Q: What does r2SCAN give for Mg2Ir [Cmcm]?
A: The C<sub>44</sub> is 38.7 GPa, the C<sub>55</sub> is 64.6 GPa and the C<sub>66</sub> is 69.8 GPa.

Q: What does r²SCAN+U+rVV10 give for Cr<sub>3</sub>In<sub>2</sub>F<sub>8</sub> [P-1]?
A: The C<sub>44</sub> is 11.4 GPa, the C<sub>55</sub> is 4.7 GPa, the C<sub>66</sub> is 16.6 GPa, the C<sub>14</sub> is 2.6 GPa, the C<sub>15</sub> is 2.3 GPa and the C<sub>16</sub> is -6.8 GPa.